Within LDA, Sb replacing Se (site 2 of 4) in Cd3Mg3S2Se4 (Cm) (site fraction 1/12) (remark: doubtful) is found to have a net spin moment of the cell of 0.000 μB and a largest spin moment on one atom of 0.000 μB.
Ti substituting for Ca in scheelite-type CaMoO4 (I41/a) (1 in 4) was studied in optPBE-vdW, where its net spin moment of the cell equals 2 μB and its largest spin moment on one atom equals 1.094 μB.
Within vdW-DF-cx, As substituting for S (site 1 of 4) in CdHgSSe (Cm) (1 in 8) (remark: doubtful) is found to have a net spin moment of the cell of 0.401 μB and a largest spin moment on one atom of 0.148 μB.
Sn replacing Zn in Ni9Sb2Zn (P4/mmm) (site fraction 1/4) was studied in r2SCAN (remark: doubtful), where its net spin moment of the cell equals 1.828 μB.
Within r2SCAN, Co replacing Zn in ilmenite-type O3SnZn (R-3) (x_Co = 25%) is found to have a net spin moment of the cell of 3 μB and a largest spin moment on one atom of 2.631 μB.
Within AM05, Mg replacing Ag in Ag3NaTe4Ti (P-43m) (site fraction 1/12) is found to have a net spin moment of the cell of 1 μB and a largest spin moment on one atom of 0.495 μB.
The neutral H interstitial in F6PdSr (R-3) (32-atom simulation cell) was studied in PBEsol, where its net spin moment of the cell equals 1 μB and its largest spin moment on one atom equals 0.596 μB.
Within PBEsol, Ru replacing In (site 2 of 6) in ordered In0.75Al0.25P0.875Sb0.125 (R3m) (site fraction 1/18) is found to have a net spin moment of the cell of 1 μB and a largest spin moment on one atom of 0.345 μB.
Within LDA, a neutral N vacancy (site 6 of 8) in ordered Sc0.125In0.125Al0.75N (P3m1) (64-atom simulation cell) (remark: doubtful) is found to have a net spin moment of the cell of 0.000 μB and a largest spin moment on one atom of 0.000 μB.
Within r2SCAN, Mn replacing Hf in HfO4Si (I41/amd) (site fraction 1/6) is found to have a net spin moment of the cell of 3 μB and a largest spin moment on one atom of 3.548 μB.
A neutral As self-interstitial in As3CsMg2Zn2 (Pmmm) (32-atom simulation cell) was studied in HSE06 (remark: doubtful), where its net spin moment of the cell equals 0.000 μB and its largest spin moment on one atom equals 0.000 μB.
Within PBEsol, Cd substituting for Ag in Ag3VS3Se (R3m) (1 in 12) is found to have a net spin moment of the cell of 1 μB and a largest spin moment on one atom of 0.504 μB.
Hg replacing Al in AlAsGa2Se3 (Cm) (site fraction 1/6) was studied in TM (remark: doubtful), where its net spin moment of the cell equals 0.000 μB.
Within LDA, a neutral Na interstitial in RbNaPtF6 (P312) (27-atom cell) is found to have a net spin moment of the cell of 1 μB and a largest spin moment on one atom of 0.206 μB.
Within r2SCAN, a neutral Cs vacancy in CsF3V (Pm-3m) (40-atom simulation cell) (remark: doubtful) is found to have a net spin moment of the cell of 0.000 μB and a largest spin moment on one atom of 2.369 μB.
A neutral Ni self-interstitial in CdF6Ni (R-3) (32-atom simulation cell) was studied in LDA, where its net spin moment of the cell equals 4 μB and its largest spin moment on one atom equals 1.549 μB.
Within PBEsol+U, Zn replacing Al in β-AgAlO2 (site fraction 1/8) (remark: doubtful: the moment doesn't fit the electron count, so bands are partly filled on this k-mesh) is found to have a net spin moment of the cell of 0.537 μB and a largest spin moment on one atom of 0.066 μB.
Within r2SCAN, Lu replacing Zr (site 2 of 2) in CaGeO5Zr (P-1) (site fraction 1/4) is found to have a net spin moment of the cell of 1 μB and a largest spin moment on one atom of 0.271 μB.
Within PBEsol, Te replacing As in AsNaRb2 (P63/mmc) (site fraction 1/8) (remark: doubtful) is found to have a net spin moment of the cell of 0.250 μB and a largest spin moment on one atom of 0.010 μB.
A neutral H vacancy in HCrO2 (Cc) (32-atom cell) was studied in r²SCAN+rVV10, where its net spin moment of the cell equals 0.915 μB and its largest spin moment on one atom equals 2.526 μB.
A neutral Li interstitial in RbMgBiCl6 (P312) (27-atom cell) was studied in PBEsol, where its net spin moment of the cell equals 1 μB and its largest spin moment on one atom equals 0.316 μB.
Within PBEsol, a neutral Ni vacancy in Br3NiRb (P63/mmc) (30-atom simulation cell) (remark: not the ground state) is found to have a net spin moment of the cell of 8 μB and a largest spin moment on one atom of 1.240 μB.
A neutral Ca vacancy in Ca2HgBr6 (C2/m) (27-atom cell) was studied in r²SCAN+D3(BJ), where its net spin moment of the cell equals 2 μB and its largest spin moment on one atom equals 0.404 μB.
N substituting for O in ReOCl4 (I4) (1 in 5) was studied in optB88-vdW (remark: doubtful: the moment doesn't fit the electron count, so bands are partly filled on this k-mesh), where its net spin moment of the cell equals 3.795 μB and its largest spin moment on one atom equals 0.652 μB.